SnSi3O8 [Immm] was studied in HSE06 hybrid DFT, where its theoretical smallest direct gap equals 5.544 eV.
hexagonal GdZnTl [P6$_3$/mmc] (-0.8% (0001) biaxial strain) was studied in GGA-PBEsol (remark: doubtful), where its density of states within about 0.2 eV of the Fermi level equals 0.530 states/eV per atom, its spin polarisation near the Fermi level equals -29.45 % and its energy relative to the unstrained cell equals 1.579 meV/atom.
Within GGA-PBEsol, monoclinic In$_2$Ga$_5$P$_2$Sb$_5$ [Cm] is found to have a mean distance from the P site to its 4 nearest neighbours of 2.456 Å.
tetragonal SnBi [I-4m2] (+2.4% (100) biaxial strain) was studied in GGA-PBE, where its density of states within about 0.2 eV of the Fermi level equals 0.569 states/eV per atom, its mean Fermi velocity equals 10.88 10⁵ m/s and its mean in-plane stress, positive in tension equals 0.804 GPa.